| crystal | symmetry | system | method | remark | result |
|---|---|---|---|---|---|
| S1 Se3 Sn1 Zr1 | Pm | freestanding sheet, 1 layer | r²SCAN+D3(BJ) | - | electron effective mass 0.64 electron masses |
| Au8 Ti1 | I4/mmm | Cu-for-Au substitution (next to 11 Au and 1 Ti), 1 in 24 | r²SCAN+SOC | doubtful: it includes the strain energy of another functional's geometry | substitution energy 0.02 eV |
| RuCo4Ag3 | P1 | - | HSE | - | calculated band gap 0.00 eV |
| Ta2PtPd4 | C2/m | (100) surface, 8.9 Å film | r²SCAN | - | surface energy 2.24 J/m² |
| Al3 Co1 Ti4(010) surface | Cm | 7.5 Å film | r²SCAN | - | density of states within about 0.2 eV of the Fermi level 1.019 states/eV per atom |
| Heusler ScPd$_2$Sn | Fm$\bar{3}$m | W-for-Sc substitution, 1 in 8 | r²SCAN | - | substitution energy 4.10 eV |
| Ag1 F12 P2 | P$\bar{1}$ | freestanding sheet, 2 layers | vdW-DF-cx | doubtful: the average over energy may be far from the value at the Fermi level itself, and can even change the other way | density of states within about 0.2 eV of the Fermi level 0.381 states/eV per atom |
| Ru3 W1(100) surface | I4/mmm | 3.8 Å film | optB88-vdW | - | work function 4.77 eV |
| zinc oxide (ZnO) | Pnma | (001) slab, 7.8 Å film | r²SCAN | - | surface energy 0.61 J/m² |
| Fe2 O3 Pr2 Se2 | I4/mmm | - | PBEsol+DMFT | - | largest lasting moment of a d shell in the paramagnet 3.745 μB; largest instantaneous moment of a d shell 3.783 μB |
| Co4 Pt1(110) surface | I4/m | 12.0 Å film | HSE | - | work function 3.89 eV |
| Ag4 Au1 Pd1(010) surface | C2/m | 6.1 Å film | r²SCAN | - | mean distance to the nearest neighbour 2.833 Å; distance between the film's outermost nuclei 4.099 Å; shortest distance between two atoms 2.818 Å |
| cobalt ditelluride (CoTe$_2$) | C2/m | - | r²SCAN | - | density of states within about 0.2 eV of the Fermi level 0.367 states/eV per atom |
| YbPtBi | F-43m | Pd substituting for Pt, 1 in 16 | GGA-PBEsol | - | density of states within about 0.4 eV of the Fermi level 5.618 states/eV per atom |
| Co2 Ge2 Y1(100) surface | P4/nmm | 4.0 Å film | r²SCAN | - | calculated band gap 0.00 eV |
| Ra2 Si1(110) surface | Fm$\bar{3}$m | 11.4 Å film | r²SCAN | - | mean distance to the nearest neighbour 3.426 Å; distance between the film's outermost nuclei 8.764 Å; shortest distance between two atoms 3.387 Å |